| Crystal | Space group | System | Method | Remark | Result |
|---|---|---|---|---|---|
| diamond-cubic Ge | Fd-3m | S on Ge's site next to interstitial H, at the measured lattice, charge +1 | r²SCAN | such values missed their lab check; one k-point can split like atoms by about 0.3 eV | initial-state Ge 2p ΔBE referenced to the defect-free host (1 atom, distance to defect center 2.6 Å, algebraic minimum over 2 nonequivalent sites at that distance) -0.38 eV; germanium 2p initial-state chemical shift in binding energy, referenced to the perfect lattice and averaged over the 3 atoms in the higher-valued of 2 distinct sets lying 2.6 Å from the centre of the defect 0.83 eV; mean Ge 2p BE shift vs. defect-free bulk in the initial-state approximation (3 atoms 4.0 Å from the defect centre, lower-valued of 2 groups at this distance) 0.06 eV; germanium 2p initial-state chemical shift in binding energy, referenced to the perfect lattice and averaged over the 4 atoms in the higher-valued of 2 distinct sets lying 4.0 Å from the centre of the defect 0.32 eV; initial-state chemical shift of the Ge 2p binding energy with respect to the defect-free host, averaged over 3 atoms located 4.2 Å from the center of the defect 0.16 eV; initial-state chemical shift of the Ge 2p binding energy with respect to the defect-free host, averaged over 3 atoms located 4.8 Å from the center of the defect 0.19 eV |
| zinc-blende SiGe | - | O_i–F_i pair, +1 charge state in the ordered alloy | r²SCAN | such values missed their lab check; one k-point can split like atoms by about 0.3 eV | initial-state Ge 2p BE shift vs. pristine bulk (one atom, 2.3 Å from defect center) 1.30 eV; initial-state chemical shift of the Ge 2p binding energy with respect to the defect-free host, averaged over 2 atoms located 3.0 Å from the center of the defect 0.04 eV; initial-state Ge 2p BE shift vs. pristine bulk (one atom, 3.1 Å from defect center) 0.52 eV; initial-state chemical shift of the Ge 2p binding energy with respect to the defect-free host, averaged over 4 atoms located 4.3 Å from the center of the defect 0.32 eV |